DFT results

When C on the O site (CO) in AgCsO (I4/mmm) (growth conditions giving the lowest defect formation energy) is calculated with r²SCAN+rVV10 with HSE06 band edges, the energy of defect formation with the Fermi level at the gap centre is 8.41 eV. We ran r²SCAN with HSE06 band edges on Mg on the Y site (MgY) in Al₂Y₄O₉ (P2₁/c) (Wyck. 4e, frac. coords 0.34 0.13 0.94, defect's lowest-energy growth limit) (remark: further charges may be stable) and found that its energy of defect formation with the Fermi level at the gap centre is 0.71 eV. When a vacant S site (VS) in epsilon-In₂S₃ (growth conditions giving the lowest defect formation energy) is calculated with r²SCAN with HSE06 band edges, the energy of defect formation with the Fermi level at the gap centre is -0.38 eV. We ran r²SCAN+rVV10 with HSE06 band edges on a vacant Ba site (VBa) in Ba₂TeSe₂ (I4/mmm) (growth conditions giving the lowest defect formation energy) and found that its energy of defect formation with the Fermi level at the gap centre is 0.42 eV.